{"compound": "tantalum oxide trifluoride", "space_group": "Cmcm", "system": "(100) face", "method": "r²SCAN+rVV10", "ionization potential (IP) [eV]": 10.26}
{"compound": "Fe1 Ni2 Se4", "space_group": "C2/m", "method": "r2SCAN", "magnetization M [μB/atom]": 0.25}
{"compound": "Si: silicon with 3 As added and 2 Si removed, in charge state +2, structure 1c9b72", "method": "PBEsol", "energy difference ΔE with respect to the starting configuration [eV]": -0.83}
{"compound": "Al1 In1 Se4 Si1", "space_group": "I222", "method": "HSE06", "theoretical direct band gap [eV]": 3.28, "density ρ [g/cm3]": 3.90, "energy relative to competing phases [meV atom⁻¹]": 22}